First-principles data

Compound  Case  Theory  Remark  Result
OH-terminated α-cristobalite SiO2(101), 4.9 single SiOH/nm²  reaction O-Zr(C5H5)(NMe2)2* + NH3 → O-Zr(C5H5)(NH2)(NMe2)* + HNMe2 (co-reactant's ligand exchange; following O-H* + ZrCp(NMe2)3 → O-Zr(C5H5)(NMe2)2* + HNMe2; the grafted Zr is bonded to one O of the surface), in-plane supercell area 1.63 nm²  ωB97M-V//r²SCAN+rVV10  not checked against measurements  adsorption energy before reaction (negative if bound) -0.63 eV; reaction energy (from the separated reactants to the separated products, at the best site found) 0.09 eV
otherwise H-covered Si(110)  reaction Si4H10(g) → Si2H5* + Si2H5* (dissociative adsorption) at two bonded surface atoms (bare Si and bare Si), 1.25 nm² cell  rev-vdW-DF2//r²SCAN+rVV10  not checked against measurements  adsorption energy before reaction (negative if bound) -0.72 eV; reaction energy (from the separated reactants to the product) -2.41 eV
otherwise hydrogen-covered silicon (110) surface  reaction B2H6(g) → BH3* + BH3(g) (dissociative adsorption) at two bonded surface atoms (bare Ge and bare Ge), in-plane supercell area 1.25 nm²  rev-vdW-DF2//r²SCAN+rVV10  not checked against measurements  adsorption energy before reaction (negative if bound) -0.28 eV; reaction energy (from the separated reactants to the separated products) 1.07 eV; reaction energy (from the separated reactants to the separated products, at the best site found) 0.99 eV
fluorinated α-Al2O3(0001) with 10.2×10¹⁴ F/cm²  ligand transfer F* + Hacac → acac* + HF, which hands acac to a top Al atom (originally bonded to 2 O and 2 F), 1.37 nm² slab cell  r²SCAN+rVV10  not checked against measurements; the starting site has a lower form  adsorption energy before reaction (negative if bound) -1.91 eV; reaction energy (from the separated reactants to the separated products) -1.23 eV; reaction energy (from the separated reactants to the adsorbed products, before desorption) -1.74 eV; desorption energy of the gaseous product 0.52 eV